Compound; Symmetry; Method; Remark; Result
monoclinic In1 N6 Sc4 Y1; #12; PET-MAD-S 1.6 (machine-learned potential); -; "polycrystalline shear modulus in the Voigt-Reuss-Hill approximation 129.6 GPa; Hill-averaged Young's modulus 314.1 GPa; Poisson's ratio (Voigt–Reuss–Hill average) 0.212; polycrystalline longitudinal sound velocity 8.152 km s⁻¹; polycrystalline transverse sound velocity 4.929 km s⁻¹; elastic-constant Debye temperature TD 706.0 K"
orthorhombic Ba2 Nb1 O6 Sc1; #38; GGA-PBE; doubtful: it includes the strain energy of another functional's geometry; formation enthalpy -3.1 eV atom⁻¹